When the Ir(CH2CHCH2)(CH2CCH2) adsorbate on Ir(211) is calculated with rev-vdW-DF2, the shortest bond from adsorbate Ir to surface Ir is 2.65 angstrom, the shortest C–Ir bond length between adsorbate and surface is 2.01 angstrom, the carbon–hydrogen bond length in the adsorbate is 1.16 angstrom, the largest Ir-C bond length inside the adsorbate is 2.22 angstrom and the d_max(C-C) within the adsorbate is 1.49 angstrom.